Calculated properties

Nb₂VTaO₁₀ in P1, (010) in-plane biaxial strain of -3%
functional: MACE-MPA-0 (machine-learned potential)
energy relative to the unstrained cell: 16.35 meV/atom
mean in-plane stress, positive in tension: -6.296 GPa

NiFeMn₂ in P4/mmm, uniaxial strain ε = -0.75% along [110]
functional: MEAM (force field)
energy relative to the unstrained cell: 0.308 meV/atom
uniaxial stress, positive in tension: -1.073 GPa

Zn₃Si₂GeN₆ in P31m, uniaxial strain ε = -0.8% along [11-20]
functional: PBE
energy relative to the unstrained cell: 0.516 meV/atom
uniaxial stress, positive in tension: -1.796 GPa

In₈P₅As₃ in Pm, uniaxial strain ε = +1.6% along [100]
functional: PBE
energy relative to the unstrained cell: 1.917 meV/atom
uniaxial stress, positive in tension: 1.450 GPa

MnFe in Pm-3m, -1.5% uniaxial strain along [111]
functional: MEAM (force field)
energy relative to the unstrained cell: 2.302 meV/atom
uniaxial stress, positive in tension: -4.159 GPa

2H-SiC, (0001) in-plane biaxial strain of -1%
functional: Tersoff (force field)
energy relative to the unstrained cell: 3.922 meV/atom
mean in-plane stress, positive in tension: -6.349 GPa

β-LuBO₃, (0001) biaxial strain, ε∥ = +2%, ε⊥ = 0
functional: CHGNet 0.3.0 (machine-learned potential)
energy relative to the unstrained cell: 10.94 meV/atom
mean in-plane stress, positive in tension: 7.266 GPa

Bi₄ZnMgO₁₂ in Pm, (001) biaxial strain, ε∥ = +1.6%, ε⊥ = 0
functional: PBEsol
energy relative to the unstrained cell: 4.872 meV/atom
mean in-plane stress, positive in tension: 3.531 GPa

Li2TaNbO6 in R3, +2% biaxial strain in the (0001) plane, other dimensions held
functional: SevenNet-l3i5 (machine-learned potential)
energy relative to the unstrained cell: 6.361 meV/atom
mean in-plane stress, positive in tension: 4.356 GPa

LaYSiGeO₇ in P1, (010) in-plane biaxial strain of +3.6%
functional: MACE-MPA-0 (machine-learned potential)
energy relative to the unstrained cell: 17.46 meV/atom
mean in-plane stress, positive in tension: 5.163 GPa

Zn₃CdS₃Se in P3m1, (0001) in-plane biaxial strain of +4.5%
functional: PBEsol
energy relative to the unstrained cell: 30.99 meV/atom
mean in-plane stress, positive in tension: 5.028 GPa

Ni₆CoMn in P4/mmm, under uniaxial strain of -3% in the [110] direction, other dimensions fixed
functional: MEAM (force field)
energy relative to the unstrained cell: 10.92 meV/atom
uniaxial stress, positive in tension: -11.04 GPa

Mo₂WSi₆ in C222, uniaxial strain ε = -2.4% along [001]
functional: r²SCAN
energy relative to the unstrained cell: 9.754 meV/atom
uniaxial stress, positive in tension: -9.901 GPa

Hg₂Zn₂S₂TeSe in Pm, (001) in-plane biaxial strain of -1%
functional: PBE
energy relative to the unstrained cell: 1.451 meV/atom
mean in-plane stress, positive in tension: -0.826 GPa

Co₃Rh₃Ru₂ in P3m1, (0001) in-plane biaxial strain of +1%
functional: PET-OMat-S (machine-learned potential)
energy relative to the unstrained cell: 3.561 meV/atom
mean in-plane stress, positive in tension: 4.283 GPa

VTiO₄, two-dimensional structure, uniaxially strained in-plane by -0.75%, normal to a shortest lattice vector
functional: CHGNet 0.3.0 (machine-learned potential)
energy relative to the unstrained cell: 0.063 meV/atom
uniaxial stress, positive in tension: -0.178 N/m